Computed values

SnGeSe<sub>2</sub> [R-3m, rhombohedral] by OFR2 => volume 23.9 Å³/atom
Cd3SbBr3 [Pm-3m], -3.6% biaxial strain in the (111) plane by PET-MAD-S 1.6 (machine-learned potential) => volume 27.2 Å³/atom
VRuFeIn [F-43m] by DFT-r2SCAN (remark: doubtful: a missing or small moment may come from starting with too little spin, or none) => volume 14.0 Å³/atom
PoSe<sub>2</sub> [C2/m, monoclinic] by optB88-vdW => lowest optical phonon at the zone centre (negative if imaginary) 28.34 cm⁻¹
C<sub>14</sub>H<sub>24</sub>Ge<sub>2</sub> [C2/m, monoclinic] by PET-OMAD-S+D3(BJ) (machine-learned potential) => volume 9.3 Å³/atom
C<sub>38</sub>H<sub>52</sub>N<sub>2</sub>Te<sub>2</sub> [P-1, triclinic] by HSE06+D3 => volume 9.0 Å³/atom
Nb2Sn [P63/mmc] by MACE-MPA-0 (machine-learned potential) => shear modulus (Hill average) 50.88 GPa, Young's modulus (Hill average) 138.7 GPa, elastic constant C11 262.3 GPa, elastic constant C12 158.5 GPa, elastic constant C13 70.36 GPa, elastic constant C33 391.9 GPa
ScNi<sub>3</sub>Ga<sub>2</sub> [P6<sub>3</sub>/mmc, hexagonal], -1% uniaxial strain along [0001] by mTASK => calculated band gap 0.00 eV